Simulation summary

Within optB86b-vdW, monolayer HfSe₂ supported by a polar CuBiP₂Se₆ monolayer (√3×√3 overlayer rotated by 30° on a 1×1 polar layer strained to match it, the polar layer's out-of-plane polarization pointing away from HfSe₂, which sits on the face lacking Cu) (remark: not checked against measurements) is found to have a VBM relative to the vacuum level above of -5.642 eV and a CBM energy referenced to the top-surface vacuum level of -5.127 eV.